We ran HSE06 on r²SCAN+rVV10 geometries on monoclinic ZrO2 (P21/c) alloyed with Si and Sn at 3.12% and 3.12% of the metal sites, respectively (stress-free, one quasi-random Zr30SiSnO64 cell) (remark: not checked against measurements) and found that its relative energy (polar Pca2_1 phase = 0) is -61.3 meV per formula unit.
When a neutral Ga atom on Si's site in clean Si(001)-2×1, strained by +3.0% in its plane (2.51 nm² cell) is calculated with r²SCAN+rVV10 (remark: a bare dimer is flat rather than buckled in some state; its electronic state is in doubt; on this stretched face a flat dimer may be lower; the reference has a trapped carrier, so it depends on that one's depth), the mean distance from Ga in the second atomic layer to its bonded host neighbours is 2.44 Å.
When F on O's site next to a vacancy of O in rutile GeO2 (P42/mnm) (charge 0, spin 1/2, about C2v symmetry, nucleus: F with 1 Ge at 1.82 Å, part of the defect, 2.18 Å from the atom with the most spin) is calculated with DD-PBE0 on HSE06 geometries, the ¹⁹F isotropic hfc constant is -23.2 MHz, the ¹⁹F axial hyperfine parameter (A∥ − a_iso)/2 is 57.9 MHz and the local spin population from Voronoi analysis is 0.031 electrons.
We ran r²SCAN+rVV10 on the reaction Si-O + HCl → Si-Cl + H-O of one molecule with one Si-O bond in amorphous Si40O70 (SiOₓ, x = 1.75) (at one 1.63 Å bond picked as typical, with the attacked Si bonded to 4 O, and the leaving O to 2 Si at an angle of 137° to the bond) (remark: not checked against measurements; the glass is a bond-switching model) and found that its energy of the pre-reaction complex relative to the gas-phase molecule and the bare glass is -0.27 eV.